{"formula": "MgPd₂Au₅", "sg": "Pbam", "xc": "r2SCAN+SOC", "N(E) within ~0.4 eV of EF [states/eV per atom]": 0.271}